HSE06 on r2SCAN+rVV10 geometries gives rock-salt BaO with 2 Ca for Ba in 16 formula units (one quasi-random cell, stress-free) (remark: not checked against measurements) an energy relative to 0.875 rock-salt BaO + 0.125 rock-salt CaO of 83.7 meV per formula unit.